Computed values

Task: estimate the vdW-DF2 result for a neutral Si-site vacancy in Hf<sub>2</sub>TiSi<sub>2</sub> in P4/mbm, #127 (30-atom cell).
Answer: density of electronic states g(E) within roughly 0.4 eV on either side of the Fermi level 0.908 states/eV per atom

Task: estimate the HSE result for an Ag substitutional on Ni in Ir<sub>4</sub>Ni in R-3m, #166 (1 in 7).
Answer: density of electronic states g(E) within roughly 0.4 eV on either side of the Fermi level 0.704 states/eV per atom

Q: What does r²SCAN give for a neutral O-site vacancy (6-fold site) in Ca<sub>6</sub>MoO<sub>8</sub> in Fm-3m, #225 (30-atom cell)?
A: The density of electronic states g(E) within roughly 0.4 eV on either side of the Fermi level is 0.239 states/eV per atom, the spin polarization ratio near the Fermi energy is 100 %, the total spin magnetic moment of the cell is 4 μ_B and the highest spin moment of any atom is 1.541 μ_B.

Task: estimate the r2SCAN+SOC result for Ag<sub>2</sub>SnSb in P2<sub>1</sub>/m, #11.
Answer: density of electronic states g(E) within roughly 0.4 eV on either side of the Fermi level 0.349 states/eV per atom

Task: estimate the HSE result for ordered Al<sub>3.5</sub>In<sub>0.5</sub>BN<sub>2</sub>As<sub>3</sub> in Pm, #6.
Answer: density of electronic states g(E) within roughly 0.4 eV on either side of the Fermi level 0.124 states/eV per atom

Q: What does rev-vdW-DF2 give for S substituting for P in Pd7SnP2Te2 in I4/mmm (25% S)?
A: The density of electronic states g(E) within roughly 0.4 eV on either side of the Fermi level is 0.435 states/eV per atom.

Task: estimate the r²SCAN result for Ni<sub>4</sub>AgAuSn<sub>8</sub> in C2/m, #12.
Answer: density of electronic states g(E) within roughly 0.4 eV on either side of the Fermi level 0.356 states/eV per atom and excess enthalpy over a mechanical mixture of R-3m Ni<sub>2</sub>AuSn<sub>4</sub> and R-3m Ni<sub>2</sub>AgSn<sub>4</sub> 1.287 meV atom⁻¹

Q: What does optB88-vdW give for a Li substitutional on Zn (next to 6 La and 3 Mg) in MgLaZn in P31m, #157 (1 in 9)?
A: The density of electronic states g(E) within roughly 0.4 eV on either side of the Fermi level is 0.868 states/eV per atom.

Q: What does AM05 give for L10 PtMn (remark: doubtful: the run may have ended in a false, metastable or unconverged electronic or spin state)?
A: The density of electronic states g(E) within roughly 0.4 eV on either side of the Fermi level is 0.659 states/eV per atom.

Task: estimate the r²SCAN result for an In substitutional on Ga in La<sub>6</sub>AuGa in C2/m, #12 (1 in 4) (remark: doubtful: the cells may differ in a second way, such as a distortion that only some of them made, so their differences needn't come from the stated change).
Answer: density of electronic states g(E) within roughly 0.4 eV on either side of the Fermi level 1.170 states/eV per atom

Task: estimate the r²SCAN result for a La substitutional on Ca in Ba<sub>3</sub>CaPd in R-3m, #166 (1 in 7) (remark: doubtful: two programs disagree under PBEsol).
Answer: density of electronic states g(E) within roughly 0.4 eV on either side of the Fermi level 0.970 states/eV per atom

Q: What does HSE give for a neutral La interstitial in La<sub>2</sub>YPt<sub>2</sub> in P4/mbm, #127 (30-atom cell)?
A: The density of electronic states g(E) within roughly 0.4 eV on either side of the Fermi level is 0.705 states/eV per atom.

Task: estimate the r²SCAN result for a neutral La vacancy (site 2 of 2) in CaLa3Se4 in Cmmm (32-atom cell).
Answer: density of electronic states g(E) within roughly 0.4 eV on either side of the Fermi level 0.468 states/eV per atom

Q: What does HSE give for Ta16Nb4C15S in Cm?
A: The density of electronic states g(E) within roughly 0.4 eV on either side of the Fermi level is 0.281 states/eV per atom.

Task: estimate the r²SCAN result for TiMnCu<sub>4</sub>In<sub>2</sub> in P4/mmm, #123.
Answer: density of electronic states g(E) within roughly 0.4 eV on either side of the Fermi level 0.384 states/eV per atom, spin polarization ratio near the Fermi energy 8.36 % and highest spin moment of any atom 4.103 μ_B

Task: estimate the GGA-PBEsol result for a neutral Ag-site vacancy in ordered AgSn<sub>0.5</sub>Si<sub>0.5</sub>Te<sub>2</sub> in Fmm2, #42 (32-atom cell).
Answer: density of electronic states g(E) within roughly 0.4 eV on either side of the Fermi level 0.288 states/eV per atom